DFT-PBE run on cubic AgAl5S8 (space group F-43m) finished: density = 3.134 g/cm³, mean distance to the nearest neighbour = 2.362 Å, lattice constant a = 10.19 Å, mean distance from the Ag site to its 4 nearest neighbours = 2.414 Å; vs experimental value: Ag0.5Al2.5S4 (alloy, spinel, Fd-3m): density 3.26 g/cm³ (X-ray density)
DFT-PBEsol run on orthorhombic MoSe3 (space group Imma) finished: density = 6.245 g/cm³, mean distance to the nearest neighbour = 2.469 Å, lattice constant a = 7.064 Å, lattice constant b = 8.616 Å, lattice constant c = 5.817 Å, mean distance from the Se site to its first shell of neighbours = 2.475 Å
DFT-PBEsol run on orthorhombic MgSn2O5 (space group Cmcm) finished: density = 5.412 g/cm³, mean distance to the nearest neighbour = 2.022 Å, lattice constant a = 3.955 Å, lattice constant b = 10.37 Å, lattice constant c = 10.22 Å, mean distance from the Sn site to its 6 nearest neighbours = 2.087 Å
DFT (r2SCAN) run on rhombohedral HfVO4 (space group R-3m) finished: density = 8.355 g/cm³, mean distance to the nearest neighbour = 2.071 Å, lattice constant a = 3.474 Å, lattice constant c = 16.74 Å, mean distance from the V site to its 8 nearest neighbours = 2.078 Å